First-principles data

Formula, Space group, Case, Method, Remark, Result, expt.
GaAlSb2, Cm, -, r²SCAN, -, atomic volume 29.2 Å^3/atom, -
In2GaAlSb4, P-4m2, -, MACE-MPA-0 (machine-learned potential), -, heat of formation -0.13 eV/atom, -
zinc-blende gallium nitride, -, +1.2% (001) biaxial strain, GGA-PBEsol, -, theoretical energy band gap 1.58 eV, "unstrained GaN (cubic, F-43m): band gap 3.3 eV"
LiAu2, P-3m1, -, PET-OMAD-S (machine-learned potential), without LO-TO splitting, maximum zone-center phonon frequency (no LO-TO splitting) 421 cm^-1, -